Calculated properties

amorphous SiO$_{2}$ surface model (OH coverage = 4.1 nm⁻²), band of the Hf-N stretch of N bonded to two C and Hf (mixed with the rock of CH3 bonded to N; symmetric N-C stretch of CH3 bonded to N; one mode per cell) at the reacting site before the step O-H* + (O)2Hf(C5H5)(NMe2)* → (O)3Hf(C5H5)* + HNMe2 (earlier: HfCp(NMe2)3 binds at O-H and loses NMe2 as HNMe2, then the grafted group loses NMe2 as HNMe2 to another O-H), 1.5 nm² per periodic cell by PBEsol (remark: such values missed their lab check in r2SCAN+rVV10; one small patch, and a learned potential made the glass) => vibrational frequency in the harmonic approximation 532 cm-1